First-principles data

zinc-blende ZnS (F-43m), interstitial K (K_i); r2SCAN meta-GGA (remark: this charge state isn't settled); nearest-neighbour K–S distance, charge state 0 2.65 Å